Crystal, Space group, System, Method, Remark, Result
fluorinated m-HfO2(-111) slab with F coverage of 18.3 nm⁻², -, "one impact of a neutral 35 eV Ar atom, incident along the normal, aimed at a point 0.1 Å from the middle of the widest gap between the top atoms, on a line that passes 1.73 Å from F 1.0 Å above the top and 1.85 Å from F 0.3 Å above the top, slab at 0 K", r2SCAN molecular dynamics, "one trajectory, not a mean", "Ar projectile depth at deepest penetration (from the topmost host atom, positive downward) -0.89 Å; distance of closest approach between the projectile and any F atom 1.80 Å; distance of closest approach between the projectile and any Hf atom 1.53 Å; distance of closest approach between the projectile and any O atom 2.01 Å; max. recoil KE of any O slab atom 0.97 eV; max. recoil KE of any Hf slab atom 10.75 eV"
adsorbate-free Cu (111) facet, -, "I atom (bonded to 3 Cu of the surface; one of 3 alike) of reacted SiI4 (split into ISi (on Cu) and 3 × I (on Cu)), 1.14 nm⁻² coverage", r2SCAN ΔSCF on r2SCAN+rVV10 geometries, "its lab check passed, but had no case like this; other products may be lower", "binding energy of the I 3d5/2 photoemission line (zero at the Fermi level, calibrated using one measured line) 619.33 eV"
amorphous Al2O3 surface with an OH density of 7.2 nm⁻², -, "bis(cyclopentadienyl)dihydridomolybdenum adsorbed on a full inhibitor layer of bis(dimethylamino)dimethylsilane (bound by SiMe2(NMe2)2 + H* → SiC4H12N* + C2H7N; 1.8 per nm²), less one molecule per cell,, in-plane cell area 1.11 nm²", transition-state theory on HSE06-D3(BJ)//r2SCAN+rVV10, not checked against measurements; one patch of a glass that a learned potential made; the slab has a lower form; with estimated vibrations, Arrhenius E_des for intact molecular desorption at 250 °C 1.13 eV; log10 k_des (k_des in s⁻¹) for desorption of the intact molecule at 150 °C 3.5; log10 k_des (k_des in s⁻¹) for desorption of the intact molecule at 250 °C 6.1; log10 k_des (k_des in s⁻¹) for desorption of the intact molecule at 350 °C 7.8
4H-carborundum, P63mc, "silver in an interstitial position (Ag_i), total magnetization (μB): 1 for q = 0, 0 for q = -1, metastable minimum for q = 0", HISS, "one charge is never the lowest (negative U); such barriers missed their lab check, and real ones can be far lower", "classical thermal barrier for electron capture from the 1D configuration-coordinate model, starting charge state 0 0.47 eV; Marcus barrier for electron capture in charge state 0 0.31 eV; Marcus hole-capture barrier, q = -1 2.05 eV"
"dissociative electron ionisation of an isolated GaI molecule (products: Ga, I⁺, 2 e⁻)", -, -, r2SCAN-D4//ωB97X-D3(BJ), not checked against measurements, thermochemical threshold E_th(0 K) 13.89 eV
bare TiN(100) surface, -, "reaction SiMe3(OMe) → C4H11OSi* + H* (by C-H scission, with the H going to the surface's N; SiMe3(OMe) = methoxytrimethylsilane), in-plane cell area 1.16 nm²", optB88-vdW//r2SCAN+rVV10, r2SCAN+rVV10 missed its lab check on barriers, reaction barrier from the adsorbed state 1.09 eV; TS energy relative to separated reactants 0.10 eV
gaseous Hf(tBu)Cl3, -, name: (tert-butyl)trichlorohafnium, ωB97M-V without VV10//ωB97X-D3(BJ), -, μ 1.78 D
"reaction intermediate of BBr3 + AlH3 → BHBr2 + AlH2Br (ligand exchange, gas phase)", -, "spin singlet, original and newly formed bonds coexisting", ωB97X-D3(BJ), -, r(Al–Br) for the bond made in the reaction 2.38 Å; MBO of the Al–Br bond that forms in the reaction 0.76